Computed values

1. Si vacancy–H complex near the Si$_3$N$_4$/Si(001) interface, 3.8 Å from interface 1 on the Si side: DFT-r2SCAN (remark: one site in one model; the defect moves or rebonds away from this site; includes a wider rearrangement of the stack; its rebonding leaves an atom further out short of a bond; the passivant doesn't stay bonded at the defect; not checked against measurements) binding energy relative to interstitial H at a depth of 8.5 Å in the Si (positive if bound) with the Fermi level at Si midgap 1.60 eV